{"compound": "Mg adatom on a freestanding 2H-MoTe2 monolayer", "method": "r²SCAN+rVV10", "remark": "not checked against measurements", "neutral formation energy referenced to hcp Mg [eV]": 1.47}
{"compound": "free-standing 1T-SnS2 monolayer with one Sn atom replaced by vanadium", "method": "rev-vdW-DF2", "remark": "a lower bound, as the guest's own compounds aren't counted; not checked against measurements", "energy of formation when neutral, tin-rich, taking vanadium from its bcc crystal [eV]": -0.62, "energy of formation when neutral, sulfur-rich, taking vanadium from its bcc crystal [eV]": -1.73}
{"compound": "free-standing monolayer 2H-WS2 with F replacing S next to a vacancy of S in the opposite S plane", "method": "rev-vdW-DF2", "remark": "the same atoms are lower as another defect; a lower bound, as the guest's own compounds aren't counted; not checked against measurements", "defect formation energy in the neutral charge state, W-rich limit, F2 gas as the F reservoir [eV]": 0.18, "defect formation energy in the neutral charge state, S-rich limit, F2 gas as the F reservoir [eV]": 2.67}
{"compound": "Co at the Pd site of monolayer PdS2 in the pentagonal phase (free-standing)", "method": "r²SCAN+rVV10", "remark": "not checked against measurements", "formation energy when neutral (from hcp Co and fcc Pd) [eV]": 0.32}
{"compound": "F on Se's site in free-standing monolayer WSe2 (2H) under 2% biaxial compression", "method": "r²SCAN+rVV10", "remark": "a lower bound, as the guest's own compounds aren't counted; not checked against measurements", "defect formation energy in the neutral charge state, W-rich limit, F2 gas as the F reservoir [eV]": -1.52, "defect formation energy in the neutral charge state, Se-rich limit, F2 gas as the F reservoir [eV]": -0.73}
{"compound": "Sn on B's site beside O on N's site in free-standing monolayer h-BN", "method": "HSE06", "remark": "depends on the cell's size; a lower bound, as the guest's own compounds aren't counted; not checked against measurements", "neutral formation energy under B-rich conditions, with Sn from α-Sn and O from O2 gas [eV]": -0.28, "neutral formation energy under N-rich conditions, with Sn from α-Sn and O from O2 gas [eV]": -0.28}
{"compound": "free-standing puckered SnSe ML with Si at one Sn site", "method": "HSE06", "remark": "a lower bound, as the guest's own compounds aren't counted; not checked against measurements", "energy of formation when neutral, tin-rich, taking silicon from its diamond-structure crystal [eV]": 1.01, "energy of formation when neutral, selenium-rich, taking silicon from its diamond-structure crystal [eV]": 0.22}
{"compound": "vanadium on Zr's site in free-standing monolayer ZrNCl (β)", "method": "r²SCAN+rVV10", "remark": "not checked against measurements", "formation energy when neutral (from bcc V and hcp Zr) [eV]": 3.31}
{"compound": "neighbouring Hf_Mo + O_S defect pair in a free-standing 2H-MoS2 monolayer", "method": "rev-vdW-DF2", "remark": "a lower bound, as the guest's own compounds aren't counted; not checked against measurements", "E_f(q = 0) (Mo-rich, Hf from hcp Hf, O from O2 gas) [eV]": -3.41, "E_f(q = 0) (S-rich, Hf from hcp Hf, O from O2 gas) [eV]": -4.75}
{"compound": "Cr adatom on free-standing monolayer InSe", "method": "HSE06", "remark": "a hybrid suits the metal reservoir poorly; not checked against measurements", "formation enthalpy of the neutral defect with respect to bcc Cr [eV]": 1.84}
{"compound": "interstitial Mo inside the layer of free-standing monolayer MoSi2N4", "method": "HSE06", "remark": "the same atoms are lower as another defect; not checked against measurements", "formation enthalpy of the neutral defect with respect to bcc Mo [eV]": 8.46}
{"compound": "OH on As's site in free-standing monolayer arsenene (buckled honeycomb)", "method": "rev-vdW-DF2", "remark": "depends on the cell's size; not checked against measurements", "formation energy when neutral (from O2 gas, H2 gas and solid As) [eV]": -0.92, "formation energy in the neutral charge state, As chemical potential taken from the monolayer, others from the pure elements [eV]": -0.80}
{"compound": "W-substitutional Cr in freestanding ML 2H-WTe2", "method": "HSE06", "remark": "a hybrid suits the metal reservoir poorly; a lower bound, as the guest's own compounds aren't counted; not checked against measurements", "energy of formation when neutral, tungsten-rich, taking chromium from its bcc crystal [eV]": 0.41, "energy of formation when neutral, tellurium-rich, taking chromium from its bcc crystal [eV]": 0.02}
{"compound": "free-standing puckered GeSe ML with F at one Se site", "method": "HSE06", "remark": "not checked against measurements", "ΔHf(q = 0) vs F2 gas and solid Se [eV]": -1.21}
{"compound": "Sb substituting for Bi in free-standing monolayer BiOCl", "method": "HSE06", "remark": "not checked against measurements", "formation energy of the neutral defect relative to solid Sb and solid Bi [eV]": 0.25}
{"compound": "F substituting for Te in free-standing monolayer GaTe", "method": "HSE06", "remark": "a lower bound, as the guest's own compounds aren't counted; not checked against measurements", "defect formation energy in the neutral charge state, Ga-rich limit, F2 gas as the F reservoir [eV]": -2.03, "defect formation energy in the neutral charge state, Te-rich limit, F2 gas as the F reservoir [eV]": -1.09}
{"compound": "vacancy of Pt beside an adatom of H in free-standing monolayer 1T-PtSe2", "method": "r²SCAN+rVV10", "remark": "depends on the cell's size; the same atoms are lower as another defect; not checked against measurements", "formation energy when neutral (from H2 gas and fcc Pt) [eV]": 3.23}
{"compound": "Ti on the Mo sublattice in 2D Janus MoSSe (2H, free-standing monolayer)", "method": "r²SCAN+rVV10", "remark": "not checked against measurements", "ΔHf(q = 0) vs hcp Ti and bcc Mo [eV]": -0.39}
{"compound": "Mo-substitutional Ag in freestanding ML 2H-MoSe2", "method": "r²SCAN+rVV10", "remark": "not checked against measurements", "neutral defect formation energy E_f with respect to fcc silver and bcc molybdenum [eV]": 5.60}
{"compound": "CH incorporated substitutionally on the sulfur sublattice of a free-standing GaS monolayer", "method": "rev-vdW-DF2", "remark": "a lower bound, as the guest's own compounds aren't counted; not checked against measurements", "formation energy of the defect in its neutral state, Ga-rich, with C from graphite and H from H2 gas [eV]": 1.74, "formation energy of the defect in its neutral state, S-rich, with C from graphite and H from H2 gas [eV]": 3.02}
{"compound": "Al substitutional at the S site of freestanding single-layer 1T-HfS2", "method": "HSE06", "remark": "depends on the cell's size; not checked against measurements", "neutral-state defect formation energy relative to fcc Al and α-S [eV]": 5.13}
{"compound": "single N adatom on a freestanding 1T-HfSe2 monolayer", "method": "rev-vdW-DF2", "remark": "the same atoms are lower as another defect; not checked against measurements", "formation energy of the neutral defect relative to gas-phase N2 [eV]": 2.92}
{"compound": "C on an outer site of N in free-standing monolayer WSi2N4", "method": "r²SCAN+rVV10", "remark": "depends on the cell's size; not checked against measurements", "formation energy when neutral (from graphite and N2 gas) [eV]": 3.36}